First-principles data

Q: What does PET-OMAD-S+D3(BJ) (machine-learned potential) give for CdSn2I6 [C2/m]?
A: The bulk modulus B is 20 GPa.

Q: What does PET-OMat-S (machine-learned potential) give for In₃Ga₃Al₄P₆Sb₄ [No. 8]?
A: The bulk modulus B is 56 GPa.

Q: What does GGA-PBEsol give for CaCuAl [I4/mmm]?
A: The bulk modulus B is 52 GPa.

Q: What does MACE-MPA-0 (machine-learned potential) give for Fe₂Pd₈Ag [No. 12]?
A: The bulk modulus B is 147 GPa.